Calculated properties

wurtzite GaN, gallium–nitrogen divacancy, charge +3, spin 3/2, about Cs symmetry, nucleus: Ga with 4 N at 1.94 to 1.95 Å, 3.51 Å from the atom with the most spin, mean of 2 alike by r2SCAN on HSE06 geometries (remark: a state with opposed spins is lower; the ground state is unsure; the sign means little, as η is near 1) => nuclear quadrupole coupling constant (NQCC) of gallium-69 2.15 MHz